Simulation summary

crystal	space group	theory	net magnetization [Bohr magnetons per atom]
Mo₃B	Cmcm	DFT (r2SCAN)	0.00